Simulation summary

Compound	Space group	System	Method	Result
BiSbIn2O6	#31	-	r2SCAN	m_e* 0.67 mₑ
Au2GeSe3	Imm2	-	HSE12s+SOC	calculated bandgap 0.00 eV
KZn4P2As	#123	-	r2SCAN+rVV10	m_e* 0.22 mₑ
Hg4ZnSe2Te3	#44	strained +4.5% in shear between [001] and [010]	r2SCAN+D3(BJ)	calculated bandgap 0.00 eV